DFT results

With r²SCAN, we obtain for Ga₂HfIr (space group Cmcm) an average net Bader charge per Hf atom of 1.72 e, an average net Bader charge per Ir atom of -1.79 e and an average net Bader charge per Ga atom of 0.03 e.